1. fluorinated monoclinic HfO2(-111), with 18.3 F per nm², C atom (bonded to H and 3 F) of intact adsorbed CHF3, coverage 0.76 per nm²: HSE06 ΔSCF on r2SCAN+rVV10 geometries (remark: its lab check passed, but had no case like this; the surface is metastable, as it has a lower form) C 1s core-level binding energy (CLBE, from the surface's pre-adsorption vacuum level, aligned to one measured peak) 299.01 eV
2. pristine monoclinic ZrO<sub>2</sub>(001), surface Zr atom (bonded to 6 O, and to O of the adsorbate; 1.1 Å below the adsorbate-free surface's top heavy atom) beside reacted acetylacetone (enol) (split into C5H7O2 (on Zr) and H (on O)), adsorbed at an areal density of 0.93/nm²: r2SCAN+rVV10 (remark: the surface is metastable, as it has a lower form; other products may be lower) shortest Zr–O bond length 2.02 Å, maximum Zr–O bond length 2.62 Å, zirconium–oxygen bond distance to the adsorbate 2.36 Å
3. initially clean asymmetric-dimer Si(100)-p(2×2) with Cl added to a coverage of 13.5 × 10¹⁴ atoms/cm², recoil ejection of SiCl3 from the surface, recoil group: whole SiCl<sub>3</sub>, direction: outward normal, surface attachment: 1 Si-Si bond, depth of group's Si below highest atom: 1.88 Å, cell: 1.18 nm², temperature: 0 K: DFT (r2SCAN) (remark: Bader's method divides the host's own bonds unreliably) Bader partial charge on the recoil silicon atom before it is kicked 2.17 e, pre-recoil average Bader net charge of the silicon atoms bonded to it 1.45 e
4. amorphous InGaZnO_x (In/Ga/Zn molar ratio 2/1/3), O atom (bonded to 1 In, 1 Ga and 2 Zn; 3.09 Å from the defect) at interstitial H (charge -1; as a hydroxyl; nearest metals Zn at 2.5 Å, Zn at 2.6 Å, In at 2.8 Å, Ga at 3.0 Å and In at 3.2 Å): LAK on r2SCAN geometries (remark: such values missed their lab check; a learned potential made the glass; it may ionize in a larger cell; metals trap two of the electrons, and in HSE06 such forms are almost never as stable as charge +1; includes a lasting rearrangement of the glass; the sign means little, as η is near 1) ¹⁷O quadrupolar coupling constant C_Q -1.99 MHz
5. beta-silicon nitride, complex of Si on the N site and a C dopant on a N site (Si<sub>N</sub>–C<sub>N</sub>), charge -1, spin 1/2, on the N site with 3 Si at a mean 1.73 Å and the N site with 3 Si at a mean 1.73 Å, about C1 symmetry, nucleus: Si with 3 N at 1.73 to 1.74 Å and 1 Si at 2.19 Å, 3.55 Å from the atom with the most spin: DD-PBE0 on HSE06 geometries (remark: this charge is never the stable one; the isotropic part lacks core polarization) ²⁹Si a<sub>iso</sub> -67.5 MHz, anisotropic HF interaction constant b for ²⁹Si (defined by A∥ = a + 2b) -3.12 MHz
6. zinc-blende silicon carbide, Mg dopant on a C site (Mg<sub>C</sub>), charge state +1, 1 unpaired electron, off-center Mg, resembling a vacancy-interstitial pair, phonon-carrier scattering neglected, defect concentration 1×10²⁰ cm⁻³: HSE06 (partly with r2SCAN force constants) + T-matrix and Boltzmann transport (remark: the same calculation in r2SCAN missed its lab check on dopants that give free carriers; the defect's scattering is probably a little low; leaves out scattering by the defect's spin or reorientation; may not be converged in the phonon mesh; rough, as its electronic state depends on the k-points) κ<sub>lat</sub> at 300 K with the defect modeled as a pure force-constant perturbation 160 W/m·K
7. amorphous SiO<sub>2</sub> with a surface OH density of 4.1 nm⁻², band of the antisymmetric C-H stretch of CH3 bonded to C (2 modes per cell) at the reacting site after the step O-H* + O-Si(nPr)Cl2* → (O)2Si(nPr)Cl* + HCl (earlier: Si(nPr)Cl3 binds at O-H and loses Cl as HCl), computational cell 1.5 nm² in area: DFT (PBEsol) (remark: one small patch, and a learned potential made the glass; the product may have lower forms) d<sub>avg</sub> of the bonds involved in the stretching mode 1.103 Å
8. C-type yttrium(III) oxide, Sb dopant on an Y site (Sb<sub>Y</sub>), 6-fold O-coordinated Y site, mean distance 2.28 Å, total magnetic moment 1 μB for q = +1 and 0 μB for q = 0: DD-r2SCAN + one-dimensional multiphonon theory with HSE06 coupling (remark: one charge is never the lowest (negative U); the host also self-traps holes; depends on where the coupling is taken; such values missed their lab check badly, and real capture can be far faster) direct nonradiative multiphonon hole capture cross section at T = 300 K, initial charge state 0 6.8e-23 cm²
9. homoepitaxial Nb adatom at a close-packed step on Nb(110): transition-state theory on RPBE with PBEsol's prefactor (remark: the same calculation in r2SCAN+rVV10 missed its lab check on barriers; the slab's magnetism may be an artefact; the prefactor is assumed, and may be tenfold off) rate constant k(25 °C) per path for descent of the step by the exchange mechanism 1.2e+07 s⁻¹, rate constant k(100 °C) per path for descent of the step by the exchange mechanism 1.2e+08 s⁻¹, rate constant k(250 °C) per path for descent of the step by the exchange mechanism 1.8e+09 s⁻¹, rate constant k(400 °C) per path for descent of the step by the exchange mechanism 8e+09 s⁻¹
10. amorphous InGaZnO<sub>4</sub>, O atom (bonded to 3 In and 1 Ga; 3.45 Å from the defect) at an O vacancy holding one H (charge -1; as H on metal; the missing O was bonded to 1 In, 2 Ga and 1 Zn; nearest metals Zn at 1.9 Å, Ga at 1.9 Å, In at 2.5 Å, Ga at 2.9 Å and Ga at 3.1 Å): HSE06 on r2SCAN geometries (remark: such values missed their lab check; a learned potential made the glass; it may ionize in a larger cell; metals trap two of the electrons, and in HSE06 such forms are almost never as stable as charge +1; includes a lasting rearrangement of the glass; the sign means little, as η is near 1) ¹⁷O quadrupolar coupling constant C_Q 2.95 MHz
11. interstitial H in amorphous In-Sn oxide (In:Sn = 9:1), 153-atom sample no. 4: HISS + transition-state theory with r2SCAN prefactors (remark: a learned potential made the glass; the activation energy is too high, to judge by measurements on In-Ga-Zn oxides) E<sub>a</sub> of defect diffusion in charge state +1, 100–400 °C 1.12 eV, log10 of the frequency factor D<sub>0</sub> for diffusion in cm²/s, charge +1, 100–400 °C -1.3
12. cation-codoped polar orthorhombic Hf<sub>0.5</sub>Zr<sub>0.5</sub>O<sub>2</sub> containing Al (6.25% of cation sites) and Ta (6.25% of cation sites), (001) film with ε<sub>xx</sub> = ε<sub>yy</sub> = 0% in the film plane, one quasirandom Hf<sub>14</sub>Zr<sub>14</sub>Al<sub>2</sub>Ta<sub>2</sub>O<sub>64</sub> supercell, monodomain, index 1 for the long axis, index 3 for the polarization direction relative to fluorite: DFT (r2SCAN) (remark: not checked against measurements) piezoelectric modulus d<sub>33</sub>,f of a laterally clamped film along the surface normal -4.21 pm/V
13. surface-hydroxylated (0001) α-Al<sub>2</sub>O<sub>3</sub> (areal density of bridging OH = 15.3 nm⁻²), C atom (bonded to 2 H and 2 C; one of 2 alike) of intact adsorbed Mg(EtCp)2, adsorbed at an areal density of 0.73/nm²: r2SCAN+rVV10 (remark: partly dissociated, with a bond stretched by over 18%) shortest C–H bond length 1.09 Å, maximum C–H bond length 1.10 Å, minimum C–C bond length 1.50 Å, d<sub>max</sub>(C–C) 1.53 Å, vertical position with respect to the top non-H surface atom prior to adsorption 3.8 Å
14. rearranged form of fluorinated hexagonal La<sub>2</sub>O<sub>3</sub>(0001), with F, after adsorbing 3.3 HF per nm², periodic surface cell, 1.20 nm² in area: r2SCAN+rVV10 (remark: a rebuilt layer, which a real surface needn't reach) n<sub>bb</sub>,broken per simulation cell 15
15. a shorted capacitor of tetragonal (P4mm) PbTiO3 (001) between Fe(001) electrodes, 17 cation planes thick, ending in PbO, bcc Fe strained to fit the film, abrupt single-domain model, planes counted from the interface that the polarization points away from: r2SCAN+rVV10 (remark: not checked against measurements) N(E<sub>F</sub>) in cation plane 13 0.00091 per eV per cation, N(E<sub>F</sub>) in cation plane 14 0.011 per eV per cation, N(E<sub>F</sub>) in cation plane 15 0.019 per eV per cation, N(E<sub>F</sub>) in cation plane 16 0.33 per eV per cation, N(E<sub>F</sub>) in cation plane 17 0.26 per eV per cation
16. bare Pnma-NiSi(010) (shortest cell edge along b), surface Si atom (bonded to 4 Ni and Si, and to Si of the adsorbate; 0.1 Å above the adsorbate-free surface's top heavy atom; one of 2 alike) beside intact adsorbed SiCl2, adsorbed at an areal density of 0.89/nm²: r2SCAN on r2SCAN+rVV10 geometries (remark: the thin slab distorts; the surface is metastable, as it has a lower form; at best metastable, as a reacted form is lower) ground-state partial charge on Si from Bader analysis 0.28 e, Bader atomic charge q(Si) in the core-hole final state, hole charge counted -0.71 e